Sr2Bi2S5 (P-3m1) by r2SCAN+rVV10 -> modulus of rigidity 25 GPa, modulus of elasticity in tension 61 GPa
LuFe2Co (01-15) (R-3m) by r2SCAN -> surface energy 2.03 J m⁻²
Cu16Zn7CrSn8S32 (C2) by HSEsol (remark: the magnetic order is undecided) -> maximum local moment m_max 3.29 μ_B, magnetic polarization J 0.04 T
Mg4Te3S (110) (I-42m) by HSE06, as a correction to r2SCAN+rVV10 (remark: from the mean of two faces 0.5 eV apart) -> E_vac − E_VBM (HSE06) 6.38 eV, EA (HSE06, most stable surface) 3.23 eV
Al8SbAs7 (F-43m) by HSE06 -> theoretical band gap 1.64 eV
ZnAlPSe (R3m), (01-18) surface by r2SCAN+rVV10 -> semilocal EA 3.57 eV, VBM depth below vacuum (semi-local functional) 5.98 eV
Fe3Al8 (C2/c) by r2SCAN -> formation energy -0.22 eV per atom
Mg4ZnSe5 (P2_1), neutral missing selenium atom, selenium chemical potential at its upper limit by HSE06 -> formation energy E_f 4.12 eV
ScIn3S6 (R3) by r2SCAN+rVV10 -> density ρ 4.43 g/cm³, E_compound − E_competing phases 29 meV per atom, cohesive energy 4.17 eV per atom
Zr3SiO8 (I-42m) by HSE06 -> theoretical band gap 5.66 eV
Hg2Cd2ZnSe5 (C2) by r2SCAN -> formation energy -0.57 eV per atom
Ba3SrNb2O9 (P-3m1) by r2SCAN -> clamped-ion permittivity ε∞ computed with the r2SCAN functional 4.23
YTiSi (P4/nmm) by r2SCAN+rVV10 -> maximum local moment m_max 0.69 μ_B, magnetic polarization J 0.09 T, absolute spin polarisation at the Fermi level 31 %, energy advantage of parallel spin alignment over the best alternative arrangement 39 meV per magnetic atom
KTlS (102) (P2_1/m) by r2SCAN+rVV10 -> surface energy 0.36 J m⁻²
FeSi23O48 (C2) by r2SCAN -> density ρ 2.66 g/cm³, E_compound − E_competing phases 22 meV per atom, cohesive energy 6.38 eV per atom
AlSiP3 (Pnma) by r2SCAN+rVV10 -> theoretical band gap 0.48 eV